Q: What does HSE06 hybrid DFT give for Fe on Ga's site next to Ge on Ga's site in wurtzite GaN (P63mc) (charge 0, spin 2, about C1 symmetry, nucleus: Ga with 4 N at 1.94 to 1.95 Å, 3.22 Å from the atom with the most spin) (remark: the isotropic part lacks core polarization)?
A: The isotropic ⁶⁹Ga hyperfine coupling a is 6.33 MHz and the axial ⁶⁹Ga hyperfine coupling b (A∥ = a + 2b) is 0.56 MHz.